With optB88-vdW//rev-vdW-DF2, we obtain for the reaction NiCp2* → Ni(Cp)* + (Cp)* on Ni/Si-terminated NiSi(010) (axes b < a < c) (remark: the same calculation in rev-vdW-DF2 missed its lab check; the path may rise further; only an estimate, as no saddle converged) a transition-state energy relative to the adsorbed reactant of 1.02 eV and an ETS − E(gas-phase reactant) of -1.05 eV.
Calculations on SiH₂I₂* scission to SiH₂I* + I* on Si-terminated IrSi (011) (axis convention b < a < c) precovered by 8.9 Cl nm⁻² (1.57 nm² of surface per periodic cell) with RPBE//rev-vdW-DF2 (remark: it may split as it lands; DFT didn't follow the whole path; the reactant is unbound in this method, so this means little) yield a transition-state energy relative to the adsorbed reactant of 2.21 eV.
Calculations on the elementary step RhCl(CO)₂* → RhCl(CO)* + CO* on RhAl(110) (Al/Rh termination) precovered with 5.9 Cl per nm² (1.01 nm² of surface per periodic cell) with rev-vdW-DF2 (remark: this method missed its lab check on clean surfaces' barriers; an adsorbed state may be short-lived) yield a transition-state energy relative to the adsorbed reactant of 0.69 eV.
Calculations on the reaction HCOOH* → HCO* + OH* on Ru(0001) precovered with 1.3 dmpd per nm² (1.59 nm² cell, dmpd: 2,4-dimethylpentadienyl) with optB88-vdW//rev-vdW-DF2 (remark: the same calculation in rev-vdW-DF2 missed its lab check on clean surfaces' barriers) yield a transition-state energy relative to the adsorbed reactant of 0.26 eV.
Calculations on the reaction Mo((CH3)3CN)2(N(CH3)2)2* → Mo(CH3C(CH2)(CH3)N)((CH3)3CN)(N(CH3)2)2* + H* on Mo(110) precovered with 2.3 (CH3)3CN per nm² (1.75 nm² of surface per periodic cell) with RPBE//rev-vdW-DF2 (remark: the reactant is unbound in this method, so this means little) yield a transition-state energy relative to the adsorbed reactant of 1.13 eV.
Calculations on C₂H₅* → CH₃* + CH₂* on Al-terminated Ni₂Al₃(101̄1) with r2SCAN+rVV10//rev-vdW-DF2 (remark: the same calculation in rev-vdW-DF2 missed its lab check) yield a transition-state energy relative to the adsorbed reactant of 2.04 eV.
With RPBE//rev-vdW-DF2, we obtain for the reaction Al(C2H5)2(EtCp)* → Al(C2H5)2* + (EtCp)* on Al-terminated NiAl(100) (remark: an adsorbate's ring lies on the surface, and has nearly left its metal) a transition-state energy relative to the adsorbed reactant of 0.60 eV.
With optB88-vdW//rev-vdW-DF2, we obtain for the reaction MoO2Br2* → MoO2Br* + Br* on Si-terminated tetragonal MoSi2(112) precovered with 6.5 CH3 per nm² (1.24 nm² cell) (remark: the same calculation in rev-vdW-DF2 missed its lab check on clean surfaces' barriers; the surface itself rearranges; the layer rearranges into a higher form than its reference, and a lower one may exist; it may split as it lands; the layer has a lower arrangement that the search missed; the saddle has no imaginary mode on a rigid slab; may include a further rebuilding of the surface) a transition-state energy relative to the adsorbed reactant of 0.38 eV.
With RPBE//rev-vdW-DF2, we obtain for the reaction Al(N(CH3)2)* → Al* + N(CH3)2* on Al/Cu-terminated η2-CuAl(001) (axes b < c < a) a transition-state energy relative to the adsorbed reactant of 0.81 eV.
With r2SCAN+rVV10//rev-vdW-DF2, we obtain for H₂O₂* → OOH* + H* on Ir(111) precovered with 2.9 PF₃/nm² (1.03 nm² of surface per periodic cell) (remark: the same calculation in rev-vdW-DF2 missed its lab check on clean surfaces' barriers; a reactant or product has no intact minimum; further bonds break past the saddle) a transition-state energy relative to the adsorbed reactant of 0.67 eV and a TS energy shift, covered minus clean surface, gas-referenced of 0.02 eV.
With r2SCAN+rVV10//rev-vdW-DF2, we obtain for SiCl₂SiCl₃* → SiCl₃* + SiCl₂* on Si/Ti-terminated Ti₅Si₃(0001) (remark: the same calculation in rev-vdW-DF2 missed its lab check; run without spin, with rev-vdW-DF2's change with spin added; the program warned about an electronic state) a transition-state energy relative to the adsorbed reactant of 0.41 eV.
With rev-vdW-DF2, we obtain for the reaction Ti(N(CH₃)₂)4* → Ti(N(CH₃)₂)3* + N(CH₃)₂* on Si-terminated C54-TiSi₂(111) precovered with 5.5 I per nm² (1.82 nm² of surface per periodic cell) (remark: this method missed its lab check on clean surfaces' barriers; the barrier may be too high, as the path starts above the reactants' lowest state; the layer rearranges into a higher form than its reference, and a lower one may exist) a transition-state energy relative to the adsorbed reactant of 0.40 eV.